* Er3Al5O12 (Ia-3d): PBE+D3 (remark: 4f levels left out) theoretical minimum vertical gap between the valence and conduction bands 4.80 eV